Q: What does Boltzmann equation in r²SCAN+U, with Rb's mass set to 39.1 give for Rb2MgMnF6 [Fm-3m] (temperature: 300, mass of: Rb, mass: 39.1)?
A: The average phonon linewidth-to-frequency ratio at 300 K from the r2SCAN+U Boltzmann transport equation with the mass of one element modified is 2.32 %, the fraction of κL due to wave-like tunneling at 300 K from the r2SCAN+U Boltzmann transport equation with one element's atomic mass altered is 9.00 %, the four-phonon scattering fraction for heat-carrying phonons at 300 K (BTE, r2SCAN+U, one element's mass changed) is 19.3 % and the phonon mean free path at 50% cumulative lattice thermal conductivity at 300 K (BTE, r2SCAN+U, one element's mass changed) is 11.0 nm.